DFT results

Within r2SCAN, ZrNbB4 [Immm] is found to have a Zr 4d orbital occupancy per atom of 3.0, a normalized first moment of the occupied Zr 4d projected density of states about E_F of -4.44 eV, a Nb 4d orbital occupancy per atom of 4.1, a normalized first moment of the occupied Nb 4d projected density of states about E_F of -4.10 eV, a B 2p orbital occupancy per atom of 2.5 and a normalized first moment of the occupied B 2p projected density of states about E_F of -5.60 eV. Sc8Fe2Pd [C2/m] was studied in r2SCAN, where its Sc 3d orbital occupancy per atom equals 1.9, its normalized first moment of the occupied Sc 3d projected density of states about E_F equals -1.41 eV, its Fe 3d orbital occupancy per atom equals 6.9, its normalized first moment of the occupied Fe 3d projected density of states about E_F equals -2.02 eV, its Pd 4d orbital occupancy per atom equals 9.3 and its normalized first moment of the occupied Pd 4d projected density of states about E_F equals -3.63 eV. Within r2SCAN, Zr4RhSi [P4/mcc] is found to have a Zr 4d orbital occupancy per atom of 3.0, a normalized first moment of the occupied Zr 4d projected density of states about E_F of -1.61 eV, a Rh 4d orbital occupancy per atom of 8.3, a normalized first moment of the occupied Rh 4d projected density of states about E_F of -2.98 eV, a Si 3p orbital occupancy per atom of 3.0 and a normalized first moment of the occupied Si 3p projected density of states about E_F of -2.92 eV. Heusler Cu2ZrAl [Fm-3m] was studied in r2SCAN, where its Cu 3d orbital occupancy per atom equals 9.7, its normalized first moment of the occupied Cu 3d projected density of states about E_F equals -3.89 eV, its Zr 4d orbital occupancy per atom equals 3.4, its normalized first moment of the occupied Zr 4d projected density of states about E_F equals -2.94 eV, its Al 3p orbital occupancy per atom equals 2.7 and its normalized first moment of the occupied Al 3p projected density of states about E_F equals -3.43 eV. C8H14NO7V [P-1] was studied in r2SCAN+rVV10, where its N 2p orbital occupancy per atom equals 2.4, its occupied N 2p band center relative to the valence band maximum equals -5.68 eV, its H 1s orbital occupancy per atom equals 0.6, its occupied H 1s band center relative to the valence band maximum equals -4.94 eV, its V 3d orbital occupancy per atom equals 3.0 and its occupied V 3d band center relative to the valence band maximum equals -3.48 eV. Within r2SCAN+rVV10, C16H16BClFeO3 [P-1] is found to have a Fe 3d orbital occupancy per atom of 6.8, an occupied Fe 3d band center relative to the valence band maximum of -1.31 eV, a H 1s orbital occupancy per atom of 0.7, an occupied H 1s band center relative to the valence band maximum of -5.23 eV, a B 2p orbital occupancy per atom of 1.5 and an occupied B 2p band center relative to the valence band maximum of -3.84 eV. Within r2SCAN, SrPd2Ga4 [Pnma] is found to have a Pd 4d orbital occupancy per atom of 9.3, a normalized first moment of the occupied Pd 4d projected density of states about E_F of -3.64 eV, a Ga 4s orbital occupancy per atom of 1.2, a normalized first moment of the occupied Ga 4s projected density of states about E_F of -6.34 eV, a Ga 4p orbital occupancy per atom of 2.2 and a normalized first moment of the occupied Ga 4p projected density of states about E_F of -3.29 eV. Within r2SCAN, Bi2MgTiO6 [P1] is found to have an O 2p orbital occupancy per atom of 5.0 and an occupied O 2p band center relative to the valence band maximum of -2.35 eV. Within r2SCAN, Tb2CoGe2 [C2/m] is found to have a Tb 5d orbital occupancy per atom of 2.2, a normalized first moment of the occupied Tb 5d projected density of states about E_F of -2.36 eV, a Co 3d orbital occupancy per atom of 7.9, a normalized first moment of the occupied Co 3d projected density of states about E_F of -1.76 eV, a Ge 4s orbital occupancy per atom of 1.4 and a normalized first moment of the occupied Ge 4s projected density of states about E_F of -8.81 eV. Within r2SCAN+rVV10, C12H12O4 [P-1] is found to have a C 2p orbital occupancy per atom of 2.7, an occupied C 2p band center relative to the valence band maximum of -5.52 eV, a H 1s orbital occupancy per atom of 0.7, an occupied H 1s band center relative to the valence band maximum of -5.91 eV, an O 2p orbital occupancy per atom of 4.4 and an occupied O 2p band center relative to the valence band maximum of -4.85 eV. MgRh2In2 [P4/mbm] was studied in r2SCAN, where its Rh 4d orbital occupancy per atom equals 8.6, its normalized first moment of the occupied Rh 4d projected density of states about E_F equals -2.29 eV, its In 5s orbital occupancy per atom equals 1.1, its normalized first moment of the occupied In 5s projected density of states about E_F equals -6.37 eV, its In 5p orbital occupancy per atom equals 2.3 and its normalized first moment of the occupied In 5p projected density of states about E_F equals -3.41 eV. Within r2SCAN+rVV10, In2TeS2 [I41md] is found to have an In 5s orbital occupancy per atom of 1.0, an occupied In 5s band center relative to the valence band maximum of -5.75 eV, an In 5p orbital occupancy per atom of 1.6, a Te 5s orbital occupancy per atom of 1.8, an occupied Te 5s band center relative to the valence band maximum of -9.90 eV and a Te 5p orbital occupancy per atom of 4.4.